DFT results

alpha-Al2O3, complex of La substituting for Al and Si substituting for Al, in its lowest form at each charge / hybrid DFT (HSE06) (remark: not checked against measurements) / formation energy change ΔE_form at the VBM for defect charge -1 and a -1.5% hydrostatic change in cell volume: 683 meV / formation energy change ΔE_form at the VBM for defect charge -1 and a +1.5% hydrostatic change in cell volume: -681 meV / change in defect formation energy at -2% biaxial strain in the (001) plane for charge state -1, with the Fermi level at the VBM: 1631 meV / change in defect formation energy at +2% biaxial strain in the (001) plane for charge state -1, with the Fermi level at the VBM: -1845 meV / change in defect formation energy at -1% strain under uniaxial stress along [100] for charge state -1, most favorable orientation, Fermi level at the VBM: 246 meV / change in defect formation energy at +1% strain under uniaxial stress along [100] for charge state -1, most favorable orientation, Fermi level at the VBM: -358 meV
monoclinic HfO2 (P21/c), Ba on Hf's site next to interstitial F, in its lowest form at each charge / hybrid DFT (HSE06) (remark: not checked against measurements) / formation energy change ΔE_form at the VBM for defect charge -3 and a -1.5% hydrostatic change in cell volume: 495 meV / formation energy change ΔE_form at the VBM for defect charge -3 and a +1.5% hydrostatic change in cell volume: -439 meV / change in defect formation energy at +2% biaxial strain in the (001) plane for charge state -3, with the Fermi level at the VBM: -772 meV / strain-induced shift in formation energy for charge state q = -3 with EF at the valence band maximum, uniaxial stress along [100], ε = -1%: 202 meV / strain-induced shift in formation energy for charge state q = -3 with EF at the valence band maximum, uniaxial stress along [100], ε = +1%: -204 meV
zinc-blende GaP (F-43m), Cd on Ga's site next to interstitial H, in its lowest form at each charge / hybrid DFT (HSE06) (remark: the pair may not be bound; not checked against measurements) / formation energy change ΔE_form at the VBM for defect charge -2 and a -1.5% hydrostatic change in cell volume: 102 meV / formation energy change ΔE_form at the VBM for defect charge -2 and a +1.5% hydrostatic change in cell volume: -105 meV / formation energy relative to the unstrained crystal at -2% biaxial strain in the (001) plane, most stable orientation, defect charge -2, Fermi energy at the valence band edge: -17 meV / formation energy relative to the unstrained crystal at +2% biaxial strain in the (001) plane, most stable orientation, defect charge -2, Fermi energy at the valence band edge: -440 meV / change in defect formation energy at -1% strain under uniaxial stress along [110] for charge state -2, most favorable orientation, Fermi level at the VBM: -93 meV / change in defect formation energy at +1% strain under uniaxial stress along [110] for charge state -2, most favorable orientation, Fermi level at the VBM: -116 meV
4H-SiC, complex of B substituting for Si and Be substituting for Si, in its lowest form at each charge / hybrid DFT (HSE06) (remark: not checked against measurements) / formation energy relative to the unstrained crystal at -1.5% hydrostatic volume strain, defect charge 0: -133 meV / formation energy relative to the unstrained crystal at +1.5% hydrostatic volume strain, defect charge 0: 120 meV / formation enthalpy change of the defect in charge state 0 with -2% equibiaxial strain in the (001) plane: -501 meV / formation enthalpy change of the defect in charge state 0 with +2% equibiaxial strain in the (001) plane: 294 meV / formation enthalpy change of the defect in charge state 0 with uniaxial loading along [100] to -1% strain, preferred orientation: -135 meV / formation enthalpy change of the defect in charge state 0 with uniaxial loading along [100] to +1% strain, preferred orientation: 11 meV
GaAs, complex of antisite Ga on the As sublattice and a H interstitial defect, in its lowest form at each charge / hybrid DFT (HSE06) / formation energy change ΔE_form at the VBM for defect charge -1 and a -1.5% hydrostatic change in cell volume: 77 meV / formation energy change ΔE_form at the VBM for defect charge -1 and a +1.5% hydrostatic change in cell volume: -82 meV / formation energy relative to the unstrained crystal at -2% biaxial strain in the (001) plane, most stable orientation, defect charge -1, Fermi energy at the valence band edge: 20 meV / formation energy relative to the unstrained crystal at +2% biaxial strain in the (001) plane, most stable orientation, defect charge -1, Fermi energy at the valence band edge: -275 meV / change in defect formation energy at -1% strain under uniaxial stress along [110] for charge state -1, most favorable orientation, Fermi level at the VBM: -35 meV / change in defect formation energy at +1% strain under uniaxial stress along [110] for charge state -1, most favorable orientation, Fermi level at the VBM: -69 meV